Simulation summary

LC-ωPBE-D3(BJ)/SMD//B3LYP-D4 run on HO₂⁻-mediated cleavage of the Si-N bond of the silicon nitride cluster model Si(NH₂)(OH)₂-NH₂ in water, the O-O bond of HO₂⁻ staying intact, with 3 extra explicit solvent waters and 1 molar etchant, a second alternative (associative) to the lowest-lying pathway found (remark: this method missed its lab check; ωB97M-V's Si-N barriers are far below those from measured etch rates) finished: largest free energy barrier at 25 °C measured from the reactants or any preceding minimum = 49.9 kJ/mol
r²SCAN + Kubo-Greenwood on PBEsol geometries run on Mo (Im-3m), randomly placed Ni atoms on Mo sites, 3.0 per 100 lattice sites, atoms at rest, averaged over directions finished: residual (zero-temperature) resistivity = 18.8 μΩ·cm, concentration-normalised residual resistivity of the defects = 6.3 μΩ cm per % of sites
DFT-r2SCAN run on CoSi₂ (Fm-3m, #225), brittle cleavage along a (111) sheet of Pd solutes occupying Co lattice sites, C1 fluorite type, Pd density 2.05 nm⁻² (1/4 planar primitive cells), cell kept neutral, split between atomic planes 1.53 Å apart, Si as the outermost layer on each side, Pd ending up on the relaxed post-cleavage surface finished: work function Φ (of the face with Pd) = 5.07 eV
DFT-PBEsol run on Mg-doped wurtzite ZnS with Mg on 8.33% of cation sites, cell relaxed to zero stress, single Zn₄₄Mg₄S₄₈ SQS, all units switched together via the layered hexagonal phase (remark: the same calculation in r2SCAN+rVV10 missed its lab check; real films switch at far lower fields) finished: intrinsic switching field from the maximum slope of the energy path, forward = 37.0 MV/cm, intrinsic switching field from the maximum slope of the energy path, backward = 36.6 MV/cm
DD-PBE0 on HSE06 geometries run on wurtzite AlN (P6₃mc, #186), O–O defect pair (O_N–O_N), charge +1, spin 1/2, about Cs symmetry, nucleus: Al with 4 N at 1.88 to 1.90 Å, 3.12 Å from the atom with the most spin (remark: this charge is never the stable one; the isotropic part lacks core polarization) finished: a_iso(²⁷Al) = 25.4 MHz, b(²⁷Al) = (A∥ − A_iso)/2 = 1.51 MHz
RPBE run on Ru-doped Σ13 (431)[-111] symmetric tilt GB in fcc Cu, boundary loaded with 1.02 solute atoms per nm² (remark: the same calculation in r2SCAN missed its lab check) finished: segregation energy at the most stable site, relative to the most stable site in bulk Cu (negative = bound) = 0.01 eV
HSE06 + one-dimensional multiphonon theory run on cubic Y₂O₃ (Ia-3, #206), Ge substitutional on Y (Ge_Y), on Y bonded to 6 O at 2.28 Å on average, magnetization 0 μB per cell at charge -1 and 1 μB per cell at charge -2, not the lowest-energy form at charge -1 (remark: one vibration describes it poorly; such values missed their lab check badly, and real capture can be far faster) finished: electron capture cross-section σn at 300 K via direct multiphonon emission, defect charge q = -1 before capture = 1.2e-19 cm², electron capture cross-section σn at 150 K via direct multiphonon emission, defect charge q = -1 before capture = 9.1e-22 cm², electron capture cross-section σn at 450 K via direct multiphonon emission, defect charge q = -1 before capture = 9.6e-19 cm², direct multiphonon electron capture coefficient at 300 K for the defect in charge state -1 = 2e-12 cm³/s, Eσ for electron capture near 300 K, initial charge state q = -1 = 0.15 eV
B3LYP-D4/C-PCM with no outer waters run on monocation [Ga(C₅H₇O₂)₂(H₂O)₂]⁺ in water solution, octahedral, singlet, ligand bound by 4 carbonyl O; ligand, in any protonation state: acetylacetonate finished: shortest bond length from Ga to the ligand's carbonyl O = 1.936 Å, longest bond length from Ga to the ligand's carbonyl O = 1.952 Å, Ga–Ow bond distance = 2.080 Å